Computed values

crystal & case & functional & remark & result \\
\hline
the hcp Ru(0001) / bcc Mo(110) junction & the lowest in energy of 3 small samples, listed from the bottom up, matched at 15:14 surface cells, strained by up to 1.4%, each crystal's close-packed rows turned from the last one's by 11°, with about 50% of the atoms exchanged at random between the two interfacial planes & r2SCAN meta-GGA & this method missed its lab check; the mixing is imposed, and needn't be stable & W$_{ad}$ (Mo on Ru, demixing energy included) 4.91 J m⁻² \\
CsCl-type RuAl(110) / C54 TiSi2(001) junction & stacking order from bottom to top, 8:5 coincidence of surface cells, maximum strain 1.1%, 24° twist between close-packed rows of successive crystals, axes chosen so that a < b < c & RPBE & the same calculation in r2SCAN missed its lab check; an idealized interface & work of adhesion of TiSi$_2$ on RuAl 3.44 J m⁻² \\
Al-terminated θ-CuAl2(110) / 7 atomic planes of N-terminated rock-salt TaN(111) / Al-terminated θ-CuAl2(110) junction & written from the bottom layer up, lattice-matched with 3:7:3 surface cells, strains up to 2.1%, close-packed rows misoriented by 17° at the lower interface and 17° at the upper & r2SCAN meta-GGA & this method missed its lab check; an idealized interface & W$_{adh}$ of the upper CuAl$_2$ on TaN 0.83 J m⁻² \\
Al-terminated θ-CuAl2(110) / Si-terminated fluorite CoSi2(111) junction & stack order bottom → top, 4:7 coincidence-lattice match, strained by at most 1.8%, twist angle 9° between consecutive crystals' close-packed rows & RPBE & the same calculation in r2SCAN missed its lab check; an idealized interface; a lower structure may exist & work of adhesion of CoSi$_2$ on CuAl$_2$ 1.50 J m⁻² \\
fcc Cu(111) / 4 atomic planes of hcp Ti(0001) / hcp Ru(0001) junction & written from the bottom layer up, lattice-matched with 19:13:16 surface cells, strains up to 2.4%, close-packed rows misoriented by 10° at the lower interface and 14° at the upper & DFT (PBEsol) & the same calculation in r2SCAN missed its lab check; an idealized interface & work of adhesion (between the lower Cu and the Ti) 3.61 J/m²; work of adhesion between the Ti and the upper Ru 5.33 J m⁻² \\
the bcc W(110) / 3 atomic planes of N-terminated rock-salt TiN(111) / fcc Cu(111) junction & listed from the bottom up, matched at 10:9:12 surface cells, strained by up to 2.2%, each crystal's close-packed rows turned from the last one's by 0° then 29° & RPBE & the same calculation in r2SCAN missed its lab check; an idealized interface & interfacial work of adhesion between TiN and the underlying W 6.78 J m⁻²; adhesion strength as work of adhesion, TiN to overlying Cu 0.94 J m⁻² \\
the fcc Cu(111) / Hf-terminated CuAl2-type Hf2Si(110) junction & listed from the bottom up, matched at 13:3 surface cells, strained by up to 0.9%, each crystal's close-packed rows turned from the last one's by 11° & r2SCAN meta-GGA & this method missed its lab check; an idealized interface; it has moments that may be an artifact & work of adhesion between lower copper and upper Hf$_2$Si 3.11 J m⁻² \\
coincidence interface of Si-terminated CoSi2(111) with Ti(0001) & 7:12 coincidence cell, rotation angle 10.9°, Ti strained by -2.2% and -2.2% & r2SCAN meta-GGA & this method missed its lab check; an idealized interface; the partner has distorted; the interface was relaxed in a higher electronic state; its electronic or magnetic state is unsure & W$_{ad}$ 4.07 J m⁻² \\
bcc W(110) / 7 atomic planes of N-terminated rock-salt TiN(111) / bcc Mo(110) junction & listed bottom to top, 10:9:10 surface-cell match, strain ≤ 1.1%, close-packed rows parallel & DFT (PBEsol) & the same calculation in r2SCAN missed its lab check; an idealized interface & interfacial work of adhesion between TiN and the underlying W 5.53 J m⁻²; adhesion strength as work of adhesion, TiN to overlying Mo 5.55 J m⁻² \\
the C54 TiSi2(001) / fcc Rh(111) junction & listed from the bottom up, matched at 1:3 surface cells, strained by up to 1.3%, close-packed rows parallel, with a the shortest axis and c the longest & r2SCAN meta-GGA & this method missed its lab check; an idealized interface; it has moments that may be an artifact & work of adhesion between TiSi$_2$ (bottom) and Rh (top) 5.09 J m⁻² \\
hcp Ru(0001) / 4 atomic planes of W2N (fcc metal with ordered N in half of its octahedral holes)(001) / hcp Ru(0001) junction & written from the bottom layer up, lattice-matched with 15:5:15 surface cells, strains up to 2.4%, close-packed rows misoriented by 4° at the lower interface and 4° at the upper & r2SCAN meta-GGA & this method missed its lab check; an idealized interface; a layer is distorted or partly rebuilt; a lower structure may exist & adhesion strength as work of adhesion, W$_2$N to overlying Ru 4.34 J m⁻² \\
bcc Mo(110) / D023 Al3Zr(114) junction & stack order bottom → top, 16:2 coincidence-lattice match, strained by at most 1.9%, twist angle 15° between consecutive crystals' close-packed rows & DFT (PBEsol) & the same calculation in r2SCAN missed its lab check; an idealized interface & work of adhesion between lower molybdenum and upper Al$_3$Zr 3.68 J m⁻² \\
Rh2Si-terminated MnP-type RhSi(101) / 7 atomic planes of N-terminated rock-salt TiN(111) / Rh2Si-terminated MnP-type RhSi(101) junction & stack listed bottom to top, 4:14:4 surface unit cells, maximum strain 3.8%, twist between close-packed rows of successive crystals 8° then 8°, leads aligned & r2SCAN meta-GGA & this method missed its lab check; an idealized interface; a lower structure may exist & W$_{adh}$ of the upper RhSi on TiN 1.95 J m⁻² \\
the Mo-terminated A15 Mo3Si(001) / 4 atomic planes of hcp Ru(0001) / Mo-terminated A15 Mo3Si(001) junction & listed from the bottom up, matched at 4:15:4 surface cells, strained by up to 1.4%, each crystal's close-packed rows turned from the last one's by 14° then 14° & r2SCAN meta-GGA & this method missed its lab check; an idealized interface & work of adhesion of the interface between Ru and the upper Mo$_3$Si 3.67 J m⁻² \\
the Mo-terminated A15 Mo3Al(001) / 4 atomic planes of hcp Ru(0001) / Mo-terminated A15 Mo3Al(001) junction & listed from the bottom up, matched at 4:15:4 surface cells, strained by up to 2.3%, each crystal's close-packed rows turned from the last one's by 14° then 14° & r2SCAN meta-GGA & this method missed its lab check; an idealized interface; a layer is distorted or partly rebuilt; it has moments that may be an artifact; a lower structure may exist & work of adhesion of the interface between Ru and the upper Mo$_3$Al 4.84 J m⁻² \\
(111)/(110) interphase boundary between fcc rhodium and CsCl-structure IrAl & ordered bottom → top, 10:5 lateral supercell, strained ≤2.7%, close-packed directions in parallel & RPBE & the same calculation in r2SCAN missed its lab check; an idealized interface & work of adhesion between lower rhodium and upper IrAl 3.29 J m⁻² \\
Si-terminated fluorite NiSi2(111) / one sheet of graphene / Si-terminated fluorite NiSi2(111) junction & listed from the bottom up, matched at 3:7:3 surface cells, strained by up to 0.7%, each crystal's close-packed rows turned from the last one's by 11° then 11°, the two leads aligned, taking the sheet's zigzag rows & vdW-DF-cx & the same calculation in r2SCAN missed its lab check; an idealized interface & work of adhesion (between the graphene and the upper NiSi2) 0.38 J/m² \\
hcp Ru(0001) / 7 atomic planes of Ta-terminated WC-type TaN(0001) / hcp Ru(0001) junction & written from the bottom layer up, lattice-matched with 16:13:16 surface cells, strains up to 1.4%, close-packed rows misoriented by 14° at the lower interface and 14° at the upper & DFT (PBEsol) & the same calculation in r2SCAN missed its lab check; an idealized interface & adhesion strength as work of adhesion, TaN to overlying Ru 5.75 J m⁻² \\
hcp Ru(0001) / 4 atomic planes of hcp Ti(0001) / fcc Rh(111) junction & written from the bottom layer up, lattice-matched with 16:13:16 surface cells, strains up to 1.2%, close-packed rows misoriented by 14° at the lower interface and 14° at the upper & r2SCAN meta-GGA & this method missed its lab check; an idealized interface & work of adhesion (between the lower Ru and the Ti) 4.99 J/m²; work of adhesion between the Ti and the upper Rh 5.45 J m⁻² \\
fcc Cu(111) / Lu-terminated CrB-type LuSi(010) junction & ordered bottom → top, 6:2 lateral supercell, strained ≤3%, close-packed directions in parallel & r2SCAN meta-GGA & this method missed its lab check; an idealized interface & work of adhesion between lower copper and upper LuSi 2.26 J m⁻² \\
the fcc Rh(111) / fcc Ir(111) junction & listed from the bottom up, strained by up to 0.6%, close-packed rows parallel & r2SCAN meta-GGA & this method missed its lab check; an idealized interface; it has moments that may be an artifact & work of adhesion between the lower Rh and the upper Ir 4.81 J m⁻² \\
MnP-type NiSi(010) / CsCl-type NiAl(110) junction & stack order bottom → top, 3:8 coincidence-lattice match, strained by at most 2.8%, twist angle 6° between consecutive crystals' close-packed rows & r2SCAN meta-GGA & this method missed its lab check; an idealized interface; a lower structure may exist & work of adhesion of NiAl on NiSi 2.62 J m⁻² \\
hcp Ru(0001) / 4 atomic planes of fcc Ir(111) / hcp Ru(0001) junction & bottom layer first, strain at most 0.4%, close-packed rows parallel & r2SCAN meta-GGA & this method missed its lab check; an idealized interface & work of adhesion between the Ir and the upper Ru 5.49 J m⁻² \\
Si-terminated fluorite NiSi2(111) / 7 atomic planes of N-terminated rock-salt TiN(111) / Si-terminated fluorite NiSi2(111) junction & stack listed bottom to top, 7:12:7 surface unit cells, maximum strain 1.9%, twist between close-packed rows of successive crystals 11° then 11°, leads aligned & RPBE & the same calculation in r2SCAN missed its lab check; an idealized interface & W$_{adh}$ of the upper NiSi$_2$ on TiN 1.39 J m⁻² \\
fcc Cu(001) / Si-terminated fluorite CoSi2(001) junction & ordered bottom → top, 9:4 lateral supercell, strained ≤0.5%, close-packed directions in parallel & r2SCAN meta-GGA & this method missed its lab check; an idealized interface; a lower structure may exist & work of adhesion between lower copper and upper CoSi$_2$ 2.46 J m⁻² \\
Ta-terminated rock-salt TaN(111) barrier layer of 3 atomic planes between fcc Rh(111) leads & layers named in order from the bottom, domain matching 4:3:4 in surface cells, strain within 0.1%, close-packed rows offset in azimuth by 30° then 30° relative to the preceding layer, one lead twinned relative to the other & DFT (PBEsol) & the same calculation in r2SCAN missed its lab check; an idealized interface & adhesion strength as work of adhesion, TaN to overlying Rh 6.14 J m⁻² \\
the fcc Ir(111) / 4 atomic planes of rock-salt TiN(001) / fcc Ir(111) junction & listed from the bottom up, matched at 16:11:16 surface cells, strained by up to 2.4%, each crystal's close-packed rows turned from the last one's by 4° then 4°, the two leads aligned & RPBE & the same calculation in r2SCAN missed its lab check; an idealized interface; a lower structure may exist & adhesion strength as work of adhesion, TiN to overlying Ir 1.35 J m⁻² \\
Al-terminated θ-CuAl2(110) / 4 atomic planes of bcc W(110) / Al-terminated θ-CuAl2(110) junction & written from the bottom layer up, lattice-matched with 4:11:4 surface cells, strains up to 3%, close-packed rows misoriented by 14° at the lower interface and 14° at the upper & RPBE & the same calculation in r2SCAN missed its lab check; an idealized interface; a lower structure may exist & work of adhesion of the interface between W and the upper CuAl$_2$ 2.96 J m⁻² \\
the fcc Rh(111) / 4 atomic planes of hcp Ti(0001) / fcc Rh(111) junction & listed from the bottom up, matched at 16:13:16 surface cells, strained by up to 1%, each crystal's close-packed rows turned from the last one's by 14° then 14°, the two leads aligned & RPBE & the same calculation in r2SCAN missed its lab check; an idealized interface & work of adhesion between the Ti and the upper Rh 4.68 J m⁻² \\
hcp Ru(0001) / Ti-terminated Mn5Si3-type Ti5Si3(10-10) junction & stack order bottom → top, 17:3 coincidence-lattice match, strained by at most 2.5%, twist angle 13° between consecutive crystals' close-packed rows & RPBE & the same calculation in r2SCAN missed its lab check; an idealized interface & work of adhesion between lower ruthenium and upper Ti$_5$Si$_3$ 4.03 J m⁻² \\
coincidence interface of Cu(001) with TiN(001) & 13:9 coincidence cell, rotation angle 33.7°, TiN strained by 1.5% and 1.5% & DFT (PBEsol) & the same calculation in r2SCAN missed its lab check; an idealized interface & W$_{ad}$ 1.44 J m⁻²; ideal work of separation, with no transfer of interfacial atoms between the faces 1.57 J m⁻² \\
the bcc Mo(110) / CsCl-type OsSi(110) junction & listed from the bottom up, matched at 11:6 surface cells, strained by up to 1.4%, each crystal's close-packed rows turned from the last one's by 9° & DFT (PBEsol) & the same calculation in r2SCAN missed its lab check; an idealized interface & work of adhesion between lower molybdenum and upper OsSi 4.38 J m⁻² \\